DFT results

Crystal & Symmetry & Theory & Remark & Result \\
\hline
rhombohedral AuInSe$_2$ (gold indium selenide) & R$\bar{3}$m & SevenNet-l3i5 (machine-learned potential) & without LO-TO splitting & highest Γ-point phonon frequency 125 cm-1 \\
rhombohedral Pb$_2$SiGe$_2$ & R3m & HSE & - & calculated electronic band gap 0.00 eV \\
orthorhombic Co$_2$O (cobalt oxide) & Pnnm & HSE & - & heat of formation -0.61 eV per atom \\
monoclinic C$_6$H$_5$NO$_3$ & P2$_1$/m & HSE06+D3 & - & lattice parameter along the a axis 6.795 Å; unit cell dimension b 6.077 Å; unit-cell parameter c 7.780 Å; ρ 1.560 g/cc; mean nearest-neighbour distance 1.144 Å; ∠(a, c) of the conventional cell 112.8 degrees \\